We ran DD-PBE0 on HSE06 geometries on a Fe_i-Sn_Si pair in diamond cubic Si [Fd-3m] (charge +1, spin 3/2, about C2v symmetry, nucleus: Si with 4 Si at 2.34 to 2.36 Å, 4.55 Å from the atom with the most spin, mean of 4 alike) (remark: the isotropic part lacks core polarization) and found that its ²⁹Si Fermi contact term is -3.33 MHz and its b(²⁹Si) (A∥ = a + 2b) is -0.56 MHz.